Computed values

According to r²SCAN+D3(BJ), BaO$_{4}$ in P2/m, #10 has an electronic density of states near the Fermi level (within about 0.2 eV) of 0.672 states/eV per atom.
At the GGA-PBEsol level, Ru$_{2}$IrCo$_{3}$Ni$_{2}$ in Pmmm, #47 shows an electronic density of states near the Fermi level (within about 0.2 eV) of 1.229 states/eV per atom, a spin polarization near the Fermi level of -10.84 % and a largest atomic spin magnetic moment of 1.547 μ_B.
At the HSE level, Ga2AlF6 in C2/m shows an electronic density of states near the Fermi level (within about 0.2 eV) of 0.044 states/eV per atom.
According to LDA, Mg$_{2}$Zr$_{4}$CN in P$\bar{3}$m1, #164 has an electronic density of states near the Fermi level (within about 0.2 eV) of 0.772 states/eV per atom.